DFT results

According to DFT-LDA, the tetragonal SrAgTeF (100) surface (P4/nmm, #129) (6.4 Å thick film) has a calculated energy band gap of 0.62 eV.
At the hybrid DFT (HSE06) level, In3AlAsSb3 (P3m1) shows an electronic density of states near the Fermi level (within about 0.4 eV) of 0.038 states/eV per atom.
At the DFT (PBEsol) level, Ag2SnSe3 (Imm2) shows a formation energy per atom of -0.19 eV/atom.
At the hybrid DFT (HSE06) level, the (10-10) surface of In5AlAs6 (P31m) (6.4 Å film) shows a calculated energy band gap of 1.60 eV.